Simulation summary

We ran r2SCAN on CaIrGaMg (space group R3m) and found that its formation energy is -0.4 eV/atom.